Calculated properties

Task: estimate the r2SCAN result for NiBa2SbO6 (space group #166).
Answer: heat of formation -2.2 eV per atom

Task: estimate the r2SCAN+U result for MoInF6 (space group #148) (remark: the magnetic order is undecided).
Answer: total magnetic moment per atom 0.4 μ_B/atom

Task: estimate the r2SCAN+D3 result for BaLaO2Br (space group Cmcm).
Answer: heat of formation -3.2 eV per atom

Task: estimate the r2SCAN+rVV10 result for manganese orthotellurate (space group #148).
Answer: maximum local magnetic moment 4.10 μ_B, μ_0M_s 0.00 T and min(E_non-FM) − EFM -30 meV per magnetic atom